According to r2SCAN+rVV10, LiSO₃F (lithium fluorosulfate) in C2/m, #12 has a mean Bader basin volume (Li) of 3.2 Å³, a mean Bader basin volume (S) of 3.5 Å³, a mean Bader basin volume (O) of 17.4 Å³ and a mean Bader basin volume (F) of 14.2 Å³.

At the r2SCAN+U level, O₁₂PbPu₃Tl₄ in Im-3m, #229 shows a sizes of spin moments (with spin-orbit coupling, Pu) of 1.79 μB.

At the r2SCAN level, Au₄Mg₂Zn₃ in C2/m, #12 shows a volume of 16.3 Å³/atom.

At the r2SCAN level, Yb(SeO3)F in P21/c shows a volume of 13.1 Å³/atom.

At the r2SCAN level, Cu₂Ga₇Y₃ in Cmmm, #65 shows an absorption of a small sphere in water (400 to 700 nm) of 16 μm²/μm³ and an absorption of a small sphere in water (700 to 1350 nm) of 4.6 μm²/μm³.

According to r2SCAN, PdPtYZn in R3m, #160 has a permittivity at 633 nm (ε1) of -3.6 and a permittivity at 633 nm (ε2) of 12.

At the r2SCAN+rVV10 level, C16H13BrN4O4S in P-1 shows a hole mass (at 10° from [101]) of 3.9 m_e, a hole mass (at 24° from b) of 11 m_e and a hole mass (at 21° from the normal to the bc plane) of 21 m_e.

According to r2SCAN, AgOZr₆ in P-1, #2 has a permittivity at 633 nm (ε1) of -0.45 and a permittivity at 633 nm (ε2) of 22.